Formula  Space group  System  observed  Functional  Result
Pd$_{13}$Rh$_{2}$  P-3m1  -  -  GGA-PBEsol  density 12.22 g/cm³; energy above competing phases 8 meV/atom; states at Fermi level 2.09 per eV per atom
ZnLa$_{2}$O$_{4}$  Pnma  -  -  r2SCAN+rVV10  density 5.68 g/cm³; energy above competing phases 56 meV/atom; cohesive energy 6.17 eV/atom
CuHfGe  Pnma  -  -  r²SCAN  density 11.13 g/cm³; energy above competing phases 14 meV/atom; cohesive energy 5.28 eV/atom; states at Fermi level 0.39 per eV per atom
Pt2Tl3  R-3c  -  -  r²SCAN  density 13.40 g/cm³; energy above competing phases 34 meV/atom; cohesive energy 3.64 eV/atom; states at Fermi level 0.44 per eV per atom
K$_{3}$BS$_{3}$  P2$_{1}$/c  -  -  r2SCAN+rVV10  density 2.10 g/cm³; energy above competing phases -112 meV/atom; cohesive energy 3.85 eV/atom
SrCeN2  R-3m  -  -  r²SCAN  density 6.19 g/cm³; energy above competing phases -115 meV/atom; cohesive energy 5.24 eV/atom
chalcopyrite AlCuSe$_{2}$  -  -  density 4.7 g/cm³ (chalcopyrite)  r²SCAN  density 4.78 g/cm³; energy above competing phases -38 meV/atom; cohesive energy 3.90 eV/atom
Mg3Au2Zn  Cmmm  -  -  r²SCAN  density 8.45 g/cm³; energy above competing phases 28 meV/atom; cohesive energy 2.69 eV/atom; states at Fermi level 0.27 per eV per atom
SmCuO2  R-3m  -  -  HSE  density 6.18 g/cm³; energy above competing phases -16 meV/atom
Ge$_{3}$As$_{2}$Te$_{6}$  R-3m  -  density 6.29 g/cm³ (trigonal, X-ray density)  r2SCAN+D4  density 6.28 g/cm³; energy above competing phases 43 meV/atom
Ti6C  P-31m  -  -  r²SCAN  density 4.49 g/cm³; energy above competing phases 68 meV/atom; cohesive energy 5.36 eV/atom; states at Fermi level 0.57 per eV per atom
TiIr3Al2  P4/mmm  -  -  r²SCAN  density 13.49 g/cm³; energy above competing phases 32 meV/atom; cohesive energy 6.56 eV/atom; states at Fermi level 0.31 per eV per atom
Zn$_{2}$Na$_{2}$Se$_{3}$  C2/c  -  -  r2SCAN+rVV10  density 4.31 g/cm³; energy above competing phases 9 meV/atom; cohesive energy 2.98 eV/atom
monoclinic Nb$_{6}$C$_{5}$  C2/m  -  -  r2SCAN+rVV10  density 7.67 g/cm³; energy above competing phases -63 meV/atom; cohesive energy 7.92 eV/atom; states at Fermi level 0.35 per eV per atom
Sb$_{2}$S$_{3}$  P2$_{1}$/c  -  Sb2S3 (Pnma): density 4.65 g/cm³ (288 K), cohesive energy 3.12 eV per atom (heats of formation)  r2SCAN+rVV10  density 4.32 g/cm³; energy above competing phases 34 meV/atom; cohesive energy 3.25 eV/atom
CaSb$_{2}$Se$_{2}$F$_{4}$  I4/mmm  -  -  r²SCAN  density 5.69 g/cm³; energy above competing phases 144 meV/atom; cohesive energy 3.85 eV/atom
CaNi6Zn6  Immm  -  -  r²SCAN  density 7.59 g/cm³; energy above competing phases 37 meV/atom; cohesive energy 3.20 eV/atom; states at Fermi level 0.51 per eV per atom
Rh$_{3}$Ru$_{2}$FeTi$_{2}$B$_{2}$  Pbam  -  -  r²SCAN  density 9.11 g/cm³; energy above competing phases 20 meV/atom; cohesive energy 6.16 eV/atom; states at Fermi level 0.29 per eV per atom
Mn$_{11}$Sb$_{8}$  Pmn2$_{1}$  -  -  r²SCAN  density 6.86 g/cm³; energy above competing phases 177 meV/atom; cohesive energy 2.97 eV/atom; states at Fermi level 0.44 per eV per atom
HfNb5C6  C2/m  -  -  r²SCAN  density 8.65 g/cm³; energy above competing phases 3 meV/atom; cohesive energy 7.73 eV/atom; states at Fermi level 0.33 per eV per atom
BiSnTi$_{6}$  Amm2  -  -  r²SCAN  density 6.88 g/cm³; energy above competing phases 22 meV/atom; cohesive energy 4.45 eV/atom; states at Fermi level 0.51 per eV per atom
Ta$_{54}$N  P4/mmm  non-spin-polarized  -  r²SCAN  density 16.56 g/cm³; cohesive energy 7.95 eV/atom; states at Fermi level 1.139 per eV per atom
Sr3Al2Si2  Immm  -  -  r²SCAN  density 3.16 g/cm³; energy above competing phases -42 meV/atom; cohesive energy 3.61 eV/atom; states at Fermi level 0.27 per eV per atom
V$_{24}$Bi$_{7}$LuO$_{72}$  C2  -  -  r²SCAN  density 4.23 g/cm³; energy above competing phases 50 meV/atom; cohesive energy 5.57 eV/atom
OsIn$_{36}$Te$_{18}$Se$_{17}$  P3m1  -  -  r2SCAN+rVV10  density 5.84 g/cm³; energy above competing phases 74 meV/atom; cohesive energy 3.16 eV/atom; states at Fermi level 0.11 per eV per atom
Mg$_{3}$Se$_{2}$S  P-3m1  -  -  r2SCAN+rVV10  density 3.76 g/cm³; energy above competing phases 11 meV/atom; cohesive energy 3.86 eV/atom
Ir$_{7}$HfN$_{16}$  P1  -  -  r²SCAN  density 12.86 g/cm³; energy above competing phases 384 meV/atom; cohesive energy 5.34 eV/atom; states at Fermi level 0.17 per eV per atom
Bi$_{3}$LaTe$_{6}$  P2$_{1}$/m  -  -  r2SCAN+rVV10  density 7.14 g/cm³; energy above competing phases 27 meV/atom; cohesive energy 3.34 eV/atom
BaSb$_{2}$S$_{4}$  P2$_{1}$/c  -  -  r2SCAN+rVV10  density 4.55 g/cm³; energy above competing phases -39 meV/atom; cohesive energy 3.89 eV/atom
AuK$_{2}$Cs$_{2}$  P4/mmm  -  -  r2SCAN+rVV10  density 2.64 g/cm³; energy above competing phases 44 meV/atom; cohesive energy 1.53 eV/atom; states at Fermi level 0.52 per eV per atom
K-phase YSiO$_{2}$N  C2/c  -  -  r²SCAN  density 4.17 g/cm³; energy above competing phases -1 meV/atom; cohesive energy 6.73 eV/atom
In$_{2}$Ti$_{5}$O$_{2}$  Imma  -  -  GGA-PBEsol  density 6.00 g/cm³; energy above competing phases 87 meV/atom; states at Fermi level 0.65 per eV per atom